DFT results

DFT-PBEsol predicts that PtNi (Imm2, #44) has a net moment of 0.5 μB per atom. Measurements on PtNi (disordered, Fm-3m) find a saturation moment per atom of 0.25 μB (disordered, vibrating sample magnetometer).

r2SCAN+D3(BJ) gives Mo3WS6Se2 (Pm, #6) (ε_[010] = +1%, uniaxial) a volume of 19 Å³ per atom.